Computed values

Task: estimate the r2SCAN meta-GGA result for Sr16Al24O49Se3 (F-43m, #216).
Answer: average volume per atom 17.3 Å³/atom